Computed values

Mo2Mn in I4/mmm | DFT (LDA) (remark: not the ground state) | V/N: 13.5 Å3/atom